Simulation summary

Calculations on monoclinic YBiCo2Se5 (P2_1/m) with r2SCAN+rVV10 yield a site magnetic moment (max.) of 2.28 μ_B, a μ_0M_s of 0.00 T and an energy gain of the FM state over the most stable alternative spin configuration of -140 meV per magnetic atom. With r2SCAN+U, we obtain for tetragonal VO2 (vanadium dioxide) (I4_1/amd) a site magnetic moment (max.) of 0.88 μ_B, a μ_0M_s of 0.35 T and an energy gain of the FM state over the most stable alternative spin configuration of 14.4 meV per magnetic atom. With r²SCAN, we obtain for Mo2Mn4Zn5Al2B2 (Cmmm) a site magnetic moment (max.) of 3.84 μ_B, a μ_0M_s of 0.00 T, an absolute DOS spin polarization at E_F of 0.00 % and an energy gain of the FM state over the most stable alternative spin configuration of -20 meV per magnetic atom. With HSE06, we obtain for triclinic AgMn(SeO4)2 (P-1) a site magnetic moment (max.) of 3.32 μ_B, a μ_0M_s of 0.00 T and an energy gain of the FM state over the most stable alternative spin configuration of -1 meV per magnetic atom. With r2SCAN+rVV10, we obtain for IrMoO5 (P21/c) (remark: the magnetic order is undecided) a site magnetic moment (max.) of 0.35 μ_B, a μ_0M_s of 0.00 T, an absolute DOS spin polarization at E_F of 0.00 % and an energy gain of the FM state over the most stable alternative spin configuration of -2 meV per magnetic atom. With r2SCAN+U, we obtain for orthorhombic CrF3 (chromium(III) fluoride) (Pnma) a site magnetic moment (max.) of 2.40 μ_B, a μ_0M_s of 0.00 T and an energy gain of the FM state over the most stable alternative spin configuration of -8 meV per magnetic atom. Experimentally, CrF3 (R-3c) has an ordered moment of 3 μB (for Cr, 4.2 K). With r2SCAN+U, we obtain for ZnCr2O4 (Fd-3m) a site magnetic moment (max.) of 2.43 μ_B, a μ_0M_s of 0.00 T and an energy gain of the FM state over the most stable alternative spin configuration of -25 meV per magnetic atom. With r²SCAN, we obtain for Pt2Au2IrO5 (Pmn21) (remark: the magnetic order is undecided) a site magnetic moment (max.) of 0.37 μ_B, a μ_0M_s of 0.07 T, an absolute DOS spin polarization at E_F of 39 % and an energy gain of the FM state over the most stable alternative spin configuration of -1 meV per magnetic atom.